Crystal  System  Functional  Remark  E_mean over all O sites − E_min (lowest found), charge state +1 [eV]  Standard deviation of the energy over all O sites, charge +1 [eV]
hydrogen interstitial defect in a-In-Zn-O, In/Zn = 2/1  168-atom sample no. 5  DFT-r2SCAN  a learned potential made the glass; not checked against measurements  0.86  0.36
hydrogen interstitial defect in a-In-Ga-O, In/Ga = 1/5  180-atom sample no. 1  DFT-r2SCAN  a learned potential made the glass; not checked against measurements  0.87  0.34